Simulation summary

MnRh9W2 [P4/mmm] | r2SCAN | 5d-projected electron count per W site in the occupied bands: 4.7 | occupied W 5d band center relative to the Fermi level: -3.65 eV | 3d-projected electron count per Mn site in the occupied bands: 5.5 | occupied Mn 3d band center relative to the Fermi level: -2.87 eV | 4d-projected electron count per Rh site in the occupied bands: 8.2 | occupied Rh 4d band center relative to the Fermi level: -3.14 eV